crystal, space group, functional, result
LaO5SiSm, C2/m, DFT-r2SCAN, V/N 14 Å^3/atom
I6Sr2Zn, P21/c, DFT-r2SCAN, crystal density 3.87 g/cm3; cohesive energy (E_coh) 2.94 eV atom⁻¹
Co2MnO6Zn3, Pm, r2SCAN+U, elastic shear modulus 36 GPa; Young's modulus 100 GPa
NbSnTl3, R-3m, DFT-r2SCAN, E_form 0.1 eV atom⁻¹